Simulation summary

4H-SiC (P6$_{3}$mc), interstitial H, 4H polytype, charge -1, C3v symmetry | PBEsol at r²SCAN's lattice | mean bond length d_H–Si from the defect H to its 4 nearest Si atoms (96-atom host supercell, 1×1×1 k-mesh) 1.816 Å